DFT results

r2SCAN run on Ba24NiSn7O40(001) slab in No. 82 finished: surface energy γ = 0.67 J m-2
r2SCAN run on Zr2Co3Ge4(101) slab in No. 64 finished: surface energy γ = 1.40 J m-2
r2SCAN run on Zr2AlC MAX phase(20-21) slab in No. 194 finished: surface energy γ = 1.83 J m-2
r2SCAN run on BaAg4(001) slab in No. 12 finished: surface energy γ = 0.66 J m-2